DFT results

The O atom (of those within 4 Å) whose 1s level changes most at an O vacancy holding one H (charge -1; with two electrons trapped on metals) in amorphous Ga-Zn-O with Ga:Zn = 1:2 was studied in HSE06 on r²SCAN geometries (remark: such values missed their lab check; a learned potential made the glass; some sites may ionize in a larger cell; some sites include a lasting rearrangement of the glass; most sites are probably less stable than at charge +1), where its site-averaged magnitude of C_Q for ¹⁷O (5 sites) equals 3.80 MHz, its lower end of the range of ¹⁷O C_Q magnitudes across 5 sites equals 2.65 MHz, its ¹⁷O C_Q magnitude (max of 5 sites) equals 5.90 MHz and its 1σ width of the distribution of oxygen-17 quadrupolar coupling (C_Q) magnitudes over 5 sites equals 1.37 MHz. The O atom (of those within 4 Å) whose 1s level changes most at an O vacancy holding one H (charge +1) in amorphous multicomponent oxide with In, Ga and Zn cations in a mole ratio of 4:1:1 was studied in LAK on r²SCAN geometries (remark: such values missed their lab check; a learned potential made the glass; some sites include a lasting rearrangement of the glass), where its site-averaged magnitude of C_Q for ¹⁷O (12 sites) equals 3.13 MHz, its lower end of the range of ¹⁷O C_Q magnitudes across 12 sites equals 1.64 MHz, its ¹⁷O C_Q magnitude (max of 12 sites) equals 5.01 MHz and its 1σ width of the distribution of oxygen-17 quadrupolar coupling (C_Q) magnitudes over 12 sites equals 1.10 MHz.